formula	symmetry	case	method	remark	result
hexagonal GaN	-	Ga monovacancy (VGa), charge -2, spin 1/2, about Cs symmetry, nucleus: N with 3 Ga at 1.84 to 1.85 Å, 3.53 Å from the atom with the most spin, mean of 3 alike	PBEsol on HSE06 geometries	-	¹⁴N isotropic hyperfine coupling constant 3.92 MHz; ¹⁴N anisotropic hyperfine constant b (A∥ = a + 2b) 3.40 MHz; ¹⁴N quadrupole coupling constant e²qQ/h -1.92 MHz; spin-up minus spin-down electron count in the atom's Voronoi cell 0.077 electrons
beta-Si3N4	P63/m	C on N's site next to P on Si's site, charge +1, spin 1/2, on the N site with 3 Si at a mean 1.73 Å, about Cs symmetry, nucleus: N with 3 Si at 1.73 Å, 2.88 Å from the atom with the most spin, mean of 2 alike	r2SCAN on HSE06 geometries	in a test radical the isotropic part was over 25% off the all-electron value	¹⁴N isotropic hyperfine coupling constant 1.41 MHz; ¹⁴N anisotropic hyperfine constant b (A∥ = a + 2b) 0.86 MHz
wurtzite AlN	P63mc	Al antisite on the N site (AlN), charge +1, spin 3/2, about C3v symmetry, nucleus: N with 4 Al at 1.85 to 1.90 Å, 3.46 Å from the atom with the most spin, mean of 3 alike	r2SCAN on HSE06 geometries	in a test radical the isotropic part was over 25% off the all-electron value	¹⁴N isotropic hyperfine coupling constant 3.49 MHz; ¹⁴N anisotropic hyperfine constant b (A∥ = a + 2b) 0.68 MHz
quartz (SiO2)	P3221	Al-N pair (AlSi–NO), charge 0, spin 1, about C1 symmetry, nucleus: N with 1 Si at 1.77 Å and 1 Al at 1.93 Å, part of the defect and with the most spin	r2SCAN on HSE06 geometries	in a test radical the isotropic part was over 25% off the all-electron value	¹⁴N isotropic hyperfine coupling constant 47.5 MHz; ¹⁴N anisotropic hyperfine constant b (A∥ = a + 2b) -21.7 MHz